DFT results

Compound  Space group  Case  Functional  Volume [Å^3/atom]
PtIr2Si4  R-3m, rhombohedral  at p = 3 GPa  HSE06 hybrid DFT  15.1